Simulation summary

rigid-ion Morse (force field) predicts that MgO3Zn2 (Imm2) has a total energy with respect to the C2 configuration with 56% unlike-atom pairs of -0.250 meV per atom.